SrCu3 [R-3m] by LDA => ΔEf 0.0 eV per atom
orthorhombic ZrSc2Pt3Pd3In3 [Imm2] by GGA-PBEsol => mean atomic volume 17 A^3/atom